First-principles data

Formula	Case	Method	Remark	Co 2p3/2 binding energy (referenced to the Fermi level, calibrated to one measured line) [eV]
bare Co(0001) surface	surface Co atom (bonded to 9 Co, and to O of the adsorbate; 0.1 Å above the adsorbate-free surface's top heavy atom; one of 2 alike) beside intact adsorbed EtCOOH, coverage 1.19 per nm²	PBEsol ΔSCF on r2SCAN+rVV10 geometries	its lab check passed, but had no case like this; its calibration, in a metal, may not carry over; about the mean of a spin-split line	778.10